Calculated properties

CsClF6 (R-3), +0.8% biaxial strain in the (0001) plane by PBEsol => cell volume per atom 18 Å^3/atom